Simulation summary

With DFT-r2SCAN, we obtain for NbCoGe [Pnma] (no spin) a calculated Eg of 0.00 eV.
With r2SCAN+rVV10, we obtain for Y2C3I [C2/m] (NM calculation) an average volume per atom of 22.7 Å³ per atom.
Calculations on CeCuSi [P63/mmc] with DFT-r2SCAN yield a calculated density of 6.26 g cm⁻³, a decomposition energy (negative if stable) of -50 meV per atom, an atomization energy per atom of 4.81 eV atom⁻¹ and a density of states at the Fermi level of 0.60 per eV per atom.
Calculations on PbBi4Si5O18 [Pm] with DFT-r2SCAN yield a calculated density of 6.01 g cm⁻³, a decomposition energy (negative if stable) of 53 meV per atom and an atomization energy per atom of 5.26 eV atom⁻¹.
Calculations on PdSc2Te2 [I4/mmm] with r2SCAN+rVV10 yield a magnetization M of 0.00 μ_B/atom.
With DFT-HSE06, we obtain for BaAg2GeS4 [I-42m] an enthalpy of formation of -0.91 eV atom⁻¹.
With r2SCAN+rVV10, we obtain for BaAuC6 [R-3m] an enthalpy of formation of -0.22 eV atom⁻¹.
Calculations on Ca8As2S5 [P21/c] with DFT-r2SCAN yield a magnetization M of 0.00 μ_B/atom.
Calculations on K2Y4Sn2S11 [P4/ncc] with r2SCAN+rVV10 yield an enthalpy of formation of -1.71 eV atom⁻¹.
Calculations on RhCuAl2 [P4/mmm] with DFT-r2SCAN yield a calculated density of 6.99 g cm⁻³, an atomization energy per atom of 4.83 eV atom⁻¹ and a density of states at the Fermi level of 0.269 per eV per atom.
With DFT-r2SCAN, we obtain for orthorhombic antimony trioxide [Pccn] a modulus of rigidity of 25 GPa and a modulus of elasticity in tension of 55 GPa.
With the study of adsorption in HSE06 (starting from r2SCAN's structures), we obtain for the (102) surface plane of Li2Sr4MgZn3Ga2N8 [P1] (slab: large) (remark: on one of two sides that nearly tie; at this coverage) an adsorption energy E_ads of H at the HSE06 level of -0.24 eV.
With DFT-r2SCAN, we obtain for CsTa14W2Si16N40 [Amm2] a surface area fraction of the dominant form on the equilibrium crystal shape of 92 % and a weighted surface energy γ̄ (Wulff shape) of 0.29 J/m².
Calculations on potassium tetrafluoroberyllate (K2BeF4) [Pnma] with DFT-PBEsol yield an enthalpy of formation of -3.08 eV atom⁻¹.
Calculations on RaGeSi5N8 [Cm] with DFT-HSE06 yield a magnetization M of 0.00 μ_B/atom.
With DFT-HSE06, we obtain for MgTiN2 [Pmc21] a calculated smallest direct band-gap energy Eg,dir of 2.28 eV.
With DFT-r2SCAN, we obtain for LaBN2 [R-3c] an incompressibility of 144 GPa.
Calculations on the (11-20) surface of ZnHfN2 [P3m1] with DFT-r2SCAN yield an E_surf of 1.72 J/m².
With B3LYP, we obtain for Bi5GaSi6O21 [P1] a calculated smallest direct band-gap energy Eg,dir of 5.01 eV, a calculated density of 5.67 g cm⁻³ and a decomposition energy (negative if stable) of 89 meV per atom.
Calculations on MgZnSiO4 [Pnma] with DFT-r2SCAN yield an enthalpy of formation of -2.64 eV atom⁻¹.
Calculations on Zr8GeSi7 [C2] with DFT-r2SCAN yield a modulus of rigidity of 96 GPa and a modulus of elasticity in tension of 236 GPa.
Calculations on Sc9Bi5O5 [P4/n] with r2SCAN+rVV10 yield a modulus of rigidity of 43 GPa and a modulus of elasticity in tension of 112 GPa.
With DFT-r2SCAN, we obtain for the (110) surface plane of full-Heusler Ru2TiSi a vacuum work function of 4.36 eV.
Calculations on Sn3GeSe4 [Pmc21] with DFT-HSE06 yield a calculated Eg of 1.08 eV.